Relaxed structures from a DFT study of these cases:
- a Ge dangling bond (backed by three Ge) with added OH near the interface of GeO2 on Ge(001)
- a Ge dangling bond (backed by three Ge) near the interface of GeO2 on Ge(001)

They can include metastable forms and reference structures, such as a clean host or a free molecule. Learned potentials proposed many of the starting structures, and made any amorphous part.

A periodic cell (Ge124H6O64), relaxed in r2SCAN:
194
Lattice="11.3532 0 0 0 11.3532 0 0.4811 -0.3806 28.5721" pbc="T T T"
O 4.93 4.96 0.098
O 5.81 0.475 0.635
O 3.142 2.872 0.793
O 8.563 8.228 0.773
H 11.12 5.413 0.988
Ge 7.217 1.327 1.322
Ge 1.941 7.393 1.318
Ge 9.732 9.481 1.304
Ge 1.946 1.696 1.408
Ge 4.268 4.066 1.482
Ge 10.163 4.357 1.537
Ge 3.806 9.099 1.486
Ge 7.427 7.116 1.635
Ge 3.042 11.21 2.639
Ge 0.149 8.408 2.672
Ge 8.599 11.181 2.675
Ge 0.17 2.76 2.762
Ge 5.912 2.802 2.784
Ge 2.926 5.624 2.767
Ge 5.726 8.36 2.859
Ge 8.719 5.606 3.014
Ge 4.478 1.27 4.121
Ge 10.072 1.26 4.094
Ge 1.53 9.892 4.121
Ge 1.538 4.193 4.21
Ge 7.176 9.856 4.184
Ge 7.247 4.165 4.299
Ge 4.385 6.911 4.281
Ge 10.188 7.047 4.272
Ge 3.018 2.721 5.531
Ge 8.699 2.69 5.593
Ge 2.951 8.431 5.575
Ge 8.661 8.455 5.583
Ge 0.122 11.254 5.586
Ge 5.834 11.269 5.643
Ge 5.806 5.541 5.708
Ge 0.184 5.587 5.687
Ge 1.57 1.331 6.969
Ge 10.091 4.137 7.031
Ge 7.26 7.021 7.016
Ge 4.393 9.829 7.011
Ge 10.068 9.847 7.04
Ge 7.276 1.311 7.051
Ge 4.39 4.1 7.065
Ge 1.597 7.009 7.07
Ge 2.973 -0.092 8.4
Ge 0.176 2.732 8.436
Ge 8.662 5.579 8.415
Ge 5.832 8.421 8.438
Ge 8.674 -0.099 8.486
Ge 5.842 2.712 8.464
Ge 3.003 5.566 8.478
Ge 11.492 8.412 8.451
Ge 4.39 1.297 9.85
Ge 7.259 4.174 9.843
Ge 1.585 9.834 9.834
Ge 10.122 1.319 9.879
Ge 1.573 4.139 9.891
Ge 4.444 6.988 9.878
Ge 10.068 6.978 9.862
Ge 7.237 9.829 9.892
Ge 8.701 2.785 11.246
Ge 0.193 -0.126 11.274
Ge 5.774 -0.117 11.283
Ge 3.014 2.719 11.305
Ge 5.845 5.551 11.294
Ge 11.489 5.564 11.28
Ge 3.015 8.435 11.259
Ge 8.659 8.393 11.3
Ge 7.201 1.391 12.575
Ge 1.586 7.004 12.635
Ge 1.621 1.255 12.719
Ge 4.423 4.154 12.738
Ge 10.1 4.156 12.743
Ge 7.233 6.968 12.727
Ge 10.129 9.81 12.682
Ge 4.382 9.831 12.768
Ge 8.625 -0.037 13.888
Ge 5.857 2.723 14.146
Ge 11.564 2.68 14.086
Ge 2.964 5.602 14.085
Ge 5.781 8.365 14.149
Ge 11.587 8.382 14.124
Ge 8.677 5.596 14.161
Ge 2.992 -0.119 14.273
Ge 7.321 9.852 15.313
Ge 10.059 1.241 15.379
Ge 1.631 4.111 15.489
Ge 4.528 1.26 15.649
Ge 7.267 4.16 15.578
Ge 4.274 7.016 15.621
Ge 10.186 6.953 15.558
Ge 1.564 9.767 15.728
Ge 9.173 8.928 16.571
Ge 10.89 10.751 16.715
Ge 8.954 2.874 16.808
Ge 6.04 -0.225 16.895
Ge 3.342 3.03 16.913
Ge 11.362 5.259 16.891
Ge 5.641 5.455 16.884
O 10.118 4.081 17.334
Ge 2.967 8.401 17.291
O 4.491 4.252 17.529
H 6.929 0.628 17.798
H 0.602 5.646 18.224
O 6.383 6.446 18.169
O 8.429 8.798 18.188
O 10.793 0.137 18.34
O 8.475 2.16 18.366
O 2.533 2.449 18.378
Ge 4.726 9.726 18.394
O 2.117 7.435 18.593
O 3.986 11.095 19.246
O 10.708 7.475 19.381
O 6.737 3.91 19.569
O 5.538 8.753 19.648
Ge 6.364 7.214 19.747
Ge 9.215 8.372 19.687
O 1.115 9.742 19.699
Ge 0.99 8.002 19.823
Ge 8.246 3.035 19.854
Ge 11.069 10.781 19.903
Ge 2.606 2.947 20.05
O 9.619 4.048 20.204
O 3.841 4.151 20.298
O 1.111 3.753 20.416
O 7.97 7.434 20.455
O 9.719 9.831 20.525
Ge 5.499 4.411 20.725
Ge 3.986 0.236 20.909
O 11.47 0.746 20.935
O 5.612 6.143 20.921
O 2.845 1.543 21.058
O 8.044 1.942 21.201
O 5.603 0.736 21.342
Ge 10.972 3.909 21.299
O 1.321 7.581 21.489
O 3.532 10.216 21.876
O 10.954 5.432 22.108
Ge 6.57 1.938 22.152
O 5.879 3.553 22.204
Ge 11.221 1.1 22.625
O 10.708 2.764 22.58
O 5.716 8.417 22.627
Ge 0.495 6.735 22.794
O 10.017 0.024 23.223
Ge 4.447 9.517 23.181
O 3.384 2.829 23.583
O 10.518 7.571 23.614
O 1.276 0.952 23.653
O 6.962 1.557 23.792
O 7.743 6.47 23.751
O 1.758 6.264 23.924
Ge 6.158 7.229 23.866
H 3.914 3.518 24.001
O 4.717 6.19 24.069
O 3.247 8.666 24.126
O 5.034 10.856 24.136
Ge 2.089 2.201 24.566
Ge 9.303 6.756 24.611
Ge 3.216 6.987 24.6
O 7.939 10.383 24.619
Ge 6.562 0.113 24.691
Ge 9.529 -0.236 24.89
O 0.976 3.507 24.882
O 10.054 5.255 25.123
O 6.092 8.315 25.254
O 10.601 9.896 25.514
H 9.491 1.018 25.735
O 2.803 1.447 25.967
Ge 11.242 4.294 25.98
O 8.872 7.743 25.997
O 6.378 0.64 26.345
O 3.085 6.852 26.352
Ge 7.234 8.069 26.556
O 1.785 10.066 26.624
O 10.379 3.005 26.807
O 11.736 7.711 26.923
Ge 11.523 9.445 26.898
Ge 2.66 0.142 27.098
O 6.61 6.533 27.11
O 0.906 5.087 27.178
Ge 1.691 6.645 27.441
O 7.199 9.564 27.453
O 4.202 10.842 27.575
Ge 5.963 10.844 27.603
O 8.047 4.22 27.722
H 4.296 8.379 27.738
Ge 9.355 3.167 28.236
Ge 6.952 5.416 28.408
O 4.978 8.535 28.409
O 10.776 9.928 28.41
O 1.738 0.728 28.469
O 8.655 1.568 28.531

A periodic cell (Ge124H6O64), relaxed in r2SCAN:
194
Lattice="11.3532 0 0 0 11.3532 0 0.4811 -0.3806 28.5721" pbc="T T T"
O 4.958 4.95 0.098
O 5.858 0.355 0.698
O 3.114 2.917 0.81
O 8.599 8.226 0.779
H 11.119 5.409 0.972
Ge 7.225 1.309 1.308
Ge 1.986 7.418 1.28
Ge 9.757 9.491 1.304
Ge 1.919 1.734 1.408
Ge 4.281 4.075 1.486
Ge 10.162 4.357 1.531
Ge 3.824 9.173 1.48
Ge 7.453 7.122 1.633
Ge 3.025 11.246 2.643
Ge 0.185 8.421 2.655
Ge 8.635 11.203 2.674
Ge 0.173 2.79 2.785
Ge 5.922 2.795 2.77
Ge 2.953 5.655 2.758
Ge 5.75 8.388 2.829
Ge 8.733 5.613 3.017
Ge 4.482 1.288 4.118
Ge 10.086 1.281 4.107
Ge 1.536 9.908 4.125
Ge 1.554 4.23 4.206
Ge 7.195 9.881 4.169
Ge 7.25 4.171 4.288
Ge 4.402 6.95 4.266
Ge 10.211 7.062 4.259
Ge 3.027 2.745 5.525
Ge 5.843 -0.071 5.634
Ge 8.702 2.706 5.596
Ge 2.964 8.453 5.575
Ge 8.676 8.471 5.568
Ge 0.132 11.27 5.592
Ge 0.197 5.61 5.689
Ge 5.817 5.563 5.691
Ge 1.583 1.349 6.967
Ge 7.28 1.324 7.05
Ge 10.102 4.152 7.028
Ge 7.275 7.035 7.005
Ge 4.407 9.846 7.011
Ge 10.075 9.86 7.039
Ge 4.401 4.123 7.057
Ge 1.61 7.029 7.07
Ge 2.986 -0.075 8.399
Ge 0.185 2.745 8.434
Ge 8.672 5.593 8.411
Ge 5.845 8.431 8.433
Ge 8.679 -0.087 8.485
Ge 5.849 2.73 8.459
Ge 3.012 5.581 8.476
Ge 0.148 8.428 8.45
Ge 4.399 1.314 9.849
Ge 7.268 4.187 9.839
Ge 1.595 9.85 9.832
Ge 10.131 1.33 9.876
Ge 1.583 4.152 9.889
Ge 4.456 7.001 9.876
Ge 10.078 6.99 9.861
Ge 7.246 9.839 9.891
Ge 8.709 2.796 11.243
Ge 0.201 -0.115 11.274
Ge 5.782 -0.105 11.28
Ge 3.021 2.731 11.306
Ge 5.854 5.561 11.293
Ge 11.497 5.574 11.28
Ge 3.024 8.447 11.256
Ge 8.668 8.402 11.3
Ge 7.21 1.4 12.573
Ge 1.597 7.013 12.634
Ge 1.627 1.266 12.72
Ge 4.432 4.162 12.74
Ge 10.107 4.165 12.743
Ge 7.242 6.975 12.729
Ge 10.139 9.818 12.683
Ge 4.39 9.842 12.767
Ge 8.633 -0.028 13.887
Ge 5.865 2.728 14.148
Ge 11.568 2.689 14.089
Ge 2.972 5.61 14.087
Ge 0.241 8.387 14.124
Ge 5.787 8.372 14.148
Ge 8.683 5.599 14.165
Ge 2.999 -0.109 14.272
Ge 7.329 9.858 15.309
Ge 10.063 1.249 15.383
Ge 1.637 4.117 15.491
Ge 7.275 4.16 15.586
Ge 4.283 7.022 15.623
Ge 10.194 6.955 15.559
Ge 4.536 1.265 15.652
Ge 1.571 9.775 15.725
Ge 9.178 8.93 16.568
Ge 10.894 10.753 16.711
Ge 8.958 2.873 16.826
Ge 6.048 -0.225 16.896
Ge 3.347 3.034 16.917
Ge 11.367 5.26 16.896
Ge 5.646 5.455 16.889
O 10.128 4.078 17.343
Ge 2.973 8.411 17.288
O 4.489 4.261 17.536
H 6.938 0.629 17.798
H 0.607 5.649 18.23
O 6.4 6.425 18.18
O 8.428 8.797 18.183
O 10.792 0.139 18.335
O 8.477 2.151 18.381
O 2.537 2.453 18.38
Ge 4.737 9.723 18.396
O 2.116 7.448 18.586
O 4.008 11.095 19.247
O 10.711 7.484 19.375
O 6.722 3.876 19.589
O 5.535 8.735 19.647
Ge 9.213 8.371 19.683
O 1.113 9.753 19.707
Ge 6.367 7.198 19.754
Ge 0.991 8.012 19.818
Ge 8.235 3.012 19.877
Ge 11.06 10.786 19.901
Ge 2.601 2.939 20.056
O 9.602 4.038 20.21
O 3.839 4.135 20.325
O 1.103 3.743 20.414
O 7.974 7.431 20.455
O 9.711 9.833 20.52
Ge 5.499 4.392 20.752
Ge 3.984 0.23 20.913
O 11.436 0.759 20.93
O 5.621 6.125 20.932
O 2.826 1.522 21.048
O 8.039 1.928 21.235
Ge 10.964 3.908 21.295
O 5.593 0.739 21.363
O 1.332 7.582 21.48
O 3.529 10.202 21.866
O 10.952 5.441 22.085
Ge 6.567 1.922 22.196
O 5.884 3.543 22.237
Ge 11.193 1.106 22.623
O 10.693 2.773 22.584
O 5.718 8.408 22.617
Ge 0.504 6.731 22.78
O 9.992 0.033 23.228
Ge 4.444 9.503 23.17
O 1.255 0.957 23.64
O 3.366 2.827 23.55
O 10.532 7.569 23.606
O 7.752 6.465 23.732
O 6.94 1.525 23.839
O 1.767 6.246 23.904
Ge 6.167 7.223 23.855
H 3.916 3.498 23.972
O 4.73 6.177 24.055
O 3.247 8.648 24.116
O 5.027 10.83 24.137
Ge 2.067 2.217 24.538
Ge 9.312 6.747 24.59
Ge 3.225 6.967 24.581
O 7.944 10.358 24.629
Ge 6.549 0.067 24.735
Ge 9.522 -0.24 24.899
O 0.967 3.533 24.852
O 10.05 5.241 25.1
O 6.11 8.3 25.249
O 10.642 9.921 25.507
H 9.471 1.009 25.75
O 2.756 1.489 25.958
Ge 11.24 4.296 25.969
O 8.891 7.714 25.989
O 3.099 6.838 26.334
O 6.326 0.53 26.394
Ge 7.262 8.065 26.548
O 1.824 10.092 26.691
O 10.389 3.002 26.801
O 11.764 7.73 26.9
Ge 11.55 9.463 26.898
Ge 2.612 0.234 27.139
O 0.898 5.099 27.167
O 6.581 6.572 27.159
Ge 1.703 6.647 27.419
O 7.246 9.548 27.449
O 8.084 4.26 27.693
H 4.266 8.613 27.694
Ge 5.899 10.739 27.677
O 4.157 -0.223 27.759
Ge 9.355 3.166 28.224
O 4.961 8.832 28.335
Ge 6.972 5.42 28.411
O 10.785 9.935 28.404
O 1.643 0.841 28.473
O 8.613 1.582 28.498

A periodic cell (Ge124H6O64), relaxed in r2SCAN:
194
Lattice="11.3532 0 0 0 11.3532 0 0.4811 -0.3806 28.5721" pbc="T T T"
O 4.98 4.962 0.113
O 5.907 0.299 0.705
O 3.095 2.967 0.823
O 8.605 8.248 0.808
H 11.1 5.442 0.982
Ge 7.213 1.337 1.288
Ge 2.006 7.441 1.253
Ge 9.781 9.505 1.315
Ge 1.903 1.77 1.399
Ge 4.279 4.101 1.505
Ge 10.142 4.384 1.525
Ge 3.82 9.222 1.489
Ge 7.473 7.153 1.695
Ge 3.01 11.28 2.644
Ge 0.202 8.423 2.657
Ge 8.654 11.245 2.655
Ge 0.163 2.821 2.782
Ge 5.915 2.802 2.776
Ge 2.957 5.692 2.761
Ge 5.748 8.424 2.853
Ge 8.746 5.626 3.051
Ge 4.478 1.304 4.127
Ge 10.092 1.305 4.111
Ge 1.541 9.92 4.129
Ge 1.556 4.258 4.202
Ge 7.212 9.92 4.163
Ge 7.246 4.18 4.295
Ge 4.407 6.974 4.28
Ge 10.229 7.078 4.277
Ge 3.023 2.766 5.526
Ge 0.136 -0.067 5.593
Ge 5.85 -0.051 5.638
Ge 8.704 2.722 5.604
Ge 2.969 8.472 5.587
Ge 8.685 8.497 5.568
Ge 0.209 5.625 5.704
Ge 5.818 5.578 5.698
Ge 1.587 1.365 6.971
Ge 10.106 4.167 7.034
Ge 7.282 7.053 7.004
Ge 4.416 9.864 7.018
Ge 10.08 9.878 7.045
Ge 7.283 1.341 7.059
Ge 4.4 4.139 7.062
Ge 1.617 7.047 7.083
Ge 2.991 -0.059 8.403
Ge 0.188 2.757 8.44
Ge 8.676 5.611 8.414
Ge 5.851 8.444 8.437
Ge 8.682 -0.073 8.491
Ge 5.85 2.746 8.465
Ge 3.017 5.596 8.487
Ge 0.152 8.444 8.458
Ge 7.272 4.203 9.844
Ge 1.601 9.864 9.837
Ge 4.403 1.327 9.856
Ge 10.134 1.343 9.883
Ge 1.585 4.165 9.895
Ge 4.463 7.013 9.884
Ge 10.083 7.003 9.867
Ge 7.25 9.85 9.897
Ge 8.712 2.81 11.248
Ge 0.205 -0.104 11.281
Ge 5.785 -0.095 11.285
Ge 3.023 2.743 11.311
Ge 5.858 5.572 11.302
Ge 11.5 5.586 11.288
Ge 8.671 8.412 11.306
Ge 3.027 8.458 11.263
Ge 7.215 1.409 12.576
Ge 1.6 7.023 12.643
Ge 1.63 1.279 12.726
Ge 4.434 4.17 12.746
Ge 7.247 6.984 12.736
Ge 10.143 9.826 12.688
Ge 10.11 4.176 12.751
Ge 4.394 9.851 12.773
Ge 8.639 -0.019 13.891
Ge 11.571 2.698 14.098
Ge 2.974 5.614 14.096
Ge 0.241 8.395 14.134
Ge 5.867 2.732 14.15
Ge 8.686 5.608 14.176
Ge 5.792 8.381 14.152
Ge 3 -0.099 14.276
Ge 7.334 9.867 15.312
Ge 10.068 1.255 15.389
Ge 1.638 4.123 15.505
Ge 7.275 4.162 15.589
Ge 4.29 7.026 15.626
Ge 10.196 6.963 15.575
Ge 4.54 1.269 15.656
Ge 1.57 9.789 15.728
Ge 9.178 8.941 16.579
Ge 10.896 10.765 16.73
Ge 8.954 2.871 16.832
Ge 6.048 -0.226 16.902
Ge 3.351 3.035 16.924
Ge 11.363 5.26 16.913
Ge 5.648 5.453 16.893
Ge 2.973 8.417 17.275
O 10.121 4.078 17.351
O 4.485 4.267 17.545
H 6.932 0.626 17.81
O 6.425 6.395 18.191
O 8.415 8.815 18.188
H 0.599 5.637 18.252
O 10.792 0.153 18.354
O 8.473 2.125 18.376
O 2.551 2.434 18.385
Ge 4.739 9.709 18.391
O 2.103 7.458 18.565
O 4.008 11.075 19.25
O 10.704 7.504 19.353
O 6.714 3.828 19.594
O 5.522 8.704 19.64
Ge 9.206 8.383 19.684
O 1.11 9.767 19.711
Ge 6.371 7.178 19.759
Ge 0.986 8.024 19.801
Ge 8.227 2.963 19.885
Ge 11.055 10.795 19.919
Ge 2.604 2.911 20.065
O 9.599 3.981 20.212
O 3.841 4.107 20.345
O 1.103 3.714 20.411
O 7.975 7.432 20.459
O 9.706 9.837 20.531
Ge 5.503 4.359 20.761
Ge 3.973 0.195 20.919
O 5.645 6.092 20.941
O 11.418 0.758 20.966
O 2.811 1.485 21.048
O 8.031 1.882 21.247
Ge 10.965 3.885 21.292
O 5.578 0.709 21.372
O 1.333 7.583 21.456
O 3.514 10.156 21.858
O 10.933 5.453 22.01
Ge 6.558 1.883 22.209
O 5.894 3.513 22.247
O 10.724 2.785 22.618
O 5.715 8.363 22.569
Ge 11.197 1.108 22.663
Ge 0.508 6.709 22.74
Ge 4.434 9.439 23.15
O 9.983 0.05 23.272
O 3.364 2.817 23.516
O 10.543 7.55 23.581
O 1.257 0.946 23.682
O 7.775 6.407 23.656
O 1.777 6.175 23.827
Ge 6.18 7.15 23.771
O 6.906 1.486 23.857
H 3.951 3.463 23.929
O 4.751 6.099 23.983
O 3.256 8.557 24.096
O 5.012 10.761 24.12
Ge 9.325 6.684 24.527
Ge 3.237 6.867 24.53
Ge 2.105 2.204 24.553
O 7.924 10.337 24.642
Ge 6.509 0.024 24.748
Ge 9.495 -0.251 24.933
O 1.022 3.517 24.911
O 10.091 5.185 24.997
O 6.144 8.197 25.184
O 10.561 9.866 25.547
H 9.436 0.985 25.802
O 2.857 1.501 25.954
Ge 11.243 4.288 25.965
O 8.887 7.556 25.991
O 3.112 6.63 26.263
O 6.208 0.476 26.394
Ge 7.298 8.074 26.485
O 1.804 10.2 26.607
O 10.344 3.022 26.789
O 0.51 7.761 26.822
Ge 11.587 9.482 26.88
Ge 2.631 0.279 27.163
O 0.816 5.13 27.2
Ge 1.739 6.629 27.381
O 6.468 6.809 27.416
O 7.242 9.557 27.371
O 8.105 4.423 27.634
Ge 5.841 10.687 27.709
O 4.128 -0.135 27.917
H 5.406 8.104 28.104
Ge 9.31 3.248 28.199
O 4.932 8.941 28.329
O 10.853 9.914 28.415
O 1.617 0.908 28.459
O 8.504 1.694 28.459
Ge 6.971 5.478 28.475

A periodic cell (Ge124H6O64), relaxed in HSE06:
194
Lattice="11.3532 0 0 0 11.3532 0 0.4811 -0.3806 28.5721" pbc="T T T"
O 4.988 4.972 0.148
O 5.906 0.312 0.689
O 8.604 8.267 0.844
O 3.109 2.953 0.855
H 11.12 5.449 0.999
Ge 7.204 1.333 1.303
Ge 2.005 7.438 1.267
Ge 9.787 9.511 1.343
Ge 1.91 1.766 1.416
Ge 4.28 4.099 1.523
Ge 10.152 4.392 1.534
Ge 3.826 9.215 1.517
Ge 7.478 7.159 1.708
Ge 0.203 8.418 2.673
Ge 8.646 11.245 2.671
Ge 3.011 11.274 2.661
Ge 0.163 2.817 2.79
Ge 5.911 2.798 2.791
Ge 2.953 5.69 2.773
Ge 5.748 8.415 2.88
Ge 8.749 5.625 3.06
Ge 4.476 1.3 4.141
Ge 10.09 1.303 4.119
Ge 1.541 9.914 4.139
Ge 1.554 4.253 4.211
Ge 7.211 9.916 4.18
Ge 7.249 4.176 4.303
Ge 4.403 6.964 4.295
Ge 10.23 7.075 4.29
Ge 3.021 2.763 5.533
Ge 0.133 -0.071 5.599
Ge 8.706 2.719 5.611
Ge 2.968 8.469 5.595
Ge 8.684 8.493 5.576
Ge 5.848 -0.054 5.65
Ge 0.209 5.621 5.713
Ge 5.819 5.569 5.706
Ge 1.584 1.362 6.974
Ge 10.104 4.165 7.04
Ge 7.281 7.049 7.007
Ge 4.413 9.859 7.024
Ge 10.079 9.875 7.05
Ge 7.283 1.34 7.064
Ge 4.399 4.133 7.068
Ge 1.616 7.044 7.089
Ge 2.988 -0.061 8.405
Ge 0.186 2.753 8.442
Ge 8.675 5.609 8.417
Ge 5.85 8.44 8.438
Ge 8.681 -0.075 8.494
Ge 5.849 2.742 8.469
Ge 3.016 5.592 8.488
Ge 0.149 8.441 8.46
Ge 7.269 4.202 9.843
Ge 1.598 9.862 9.837
Ge 4.4 1.325 9.857
Ge 10.132 1.341 9.883
Ge 1.584 4.162 9.895
Ge 4.461 7.011 9.882
Ge 10.08 7.002 9.869
Ge 7.248 9.847 9.896
Ge 8.71 2.809 11.244
Ge 0.201 -0.106 11.278
Ge 5.783 -0.099 11.282
Ge 3.02 2.74 11.309
Ge 5.854 5.57 11.299
Ge 11.498 5.583 11.284
Ge 8.669 8.412 11.306
Ge 3.027 8.456 11.257
Ge 7.213 1.408 12.568
Ge 1.6 7.021 12.634
Ge 1.627 1.274 12.72
Ge 4.43 4.169 12.741
Ge 10.108 4.174 12.745
Ge 7.243 6.984 12.729
Ge 10.139 9.826 12.687
Ge 4.389 9.849 12.767
Ge 8.635 -0.017 13.887
Ge 5.862 2.728 14.137
Ge 11.568 2.696 14.088
Ge 2.97 5.615 14.089
Ge 0.242 8.395 14.121
Ge 5.788 8.38 14.144
Ge 8.682 5.607 14.162
Ge 2.995 -0.104 14.266
Ge 7.326 9.87 15.304
Ge 10.062 1.261 15.383
Ge 1.631 4.123 15.494
Ge 4.532 1.268 15.64
Ge 7.269 4.16 15.568
Ge 4.287 7.03 15.615
Ge 10.193 6.965 15.552
Ge 1.565 9.786 15.716
Ge 9.181 8.946 16.554
Ge 10.896 10.769 16.715
Ge 8.944 2.879 16.82
Ge 6.036 -0.223 16.894
Ge 3.345 3.031 16.905
Ge 11.352 5.263 16.892
Ge 5.646 5.45 16.871
O 10.099 4.096 17.319
Ge 2.966 8.414 17.263
O 4.488 4.258 17.5
H 6.922 0.633 17.797
H 0.594 5.642 18.227
O 6.423 6.377 18.172
O 8.434 8.801 18.163
O 10.812 0.133 18.347
O 8.457 2.141 18.36
O 2.566 2.432 18.371
Ge 4.727 9.712 18.383
O 2.097 7.444 18.538
O 10.7 7.487 19.34
O 4.014 11.06 19.271
O 6.726 3.842 19.598
O 5.528 8.689 19.593
Ge 6.375 7.172 19.727
Ge 9.209 8.372 19.659
O 1.107 9.727 19.684
Ge 0.981 7.993 19.778
Ge 8.226 2.968 19.873
Ge 11.074 10.771 19.905
Ge 2.616 2.913 20.044
O 9.613 3.956 20.203
O 3.85 4.11 20.306
O 1.108 3.69 20.397
O 7.973 7.431 20.424
O 9.718 9.822 20.497
Ge 5.501 4.369 20.743
Ge 3.987 0.198 20.929
O 5.643 6.098 20.909
O 11.483 0.695 20.974
O 2.857 1.51 21.042
O 8.018 1.895 21.233
Ge 10.975 3.858 21.28
O 5.586 0.709 21.389
O 1.306 7.553 21.432
O 3.529 10.181 21.891
O 10.957 5.405 22.029
Ge 6.556 1.9 22.201
O 5.883 3.519 22.221
O 10.73 2.734 22.578
O 5.7 8.365 22.58
Ge 11.248 1.077 22.657
Ge 0.498 6.694 22.73
Ge 4.442 9.451 23.176
O 10.071 -0.004 23.283
O 3.368 2.887 23.557
O 7.755 6.397 23.642
O 10.522 7.514 23.565
O 1.306 0.98 23.674
O 1.773 6.204 23.819
Ge 6.165 7.139 23.758
O 6.889 1.522 23.853
H 3.961 3.515 23.979
O 4.733 6.103 23.978
O 3.271 8.564 24.117
O 5.035 10.759 24.147
Ge 9.3 6.665 24.514
Ge 3.23 6.875 24.532
Ge 2.113 2.242 24.568
O 7.926 10.392 24.622
Ge 6.517 0.067 24.756
Ge 9.511 -0.247 24.925
O 0.987 3.516 24.919
O 10.063 5.18 25.014
O 6.136 8.168 25.175
O 10.49 9.85 25.624
H 9.476 1.019 25.753
O 2.848 1.556 25.98
Ge 11.222 4.294 25.973
O 8.852 7.533 25.971
O 3.093 6.621 26.259
O 6.23 0.506 26.403
Ge 7.277 8.062 26.476
O 1.749 10.283 26.557
O 10.335 3.035 26.81
O 0.544 7.801 26.869
Ge 11.582 9.508 26.908
Ge 2.629 0.304 27.153
O 0.791 5.155 27.193
O 7.207 9.559 27.328
Ge 1.739 6.63 27.391
O 6.47 6.818 27.441
O 8.096 4.416 27.673
Ge 5.845 10.704 27.697
O 4.123 -0.181 27.858
H 5.429 8.11 28.149
Ge 9.309 3.251 28.219
O 4.958 8.941 28.381
O 1.643 0.905 28.475
O 8.524 1.701 28.507
Ge 6.969 5.485 28.489
O 10.895 9.919 28.464
